Computed values

melt-quenched amorphous InGaZnO4 (quench rate 270 K/ps), O atom (neighbours In at 2.18 Å (which has 5 O), In at 2.22 Å (5 O), In at 2.26 Å (6 O), In at 2.27 Å (5 O)), no defects, quench #8 / r2SCAN (remark: not checked against measurements; a learned potential made the glass) / initial-state O 1s binding-energy shift (relative to its element's mean in the defect-free film): -0.13 eV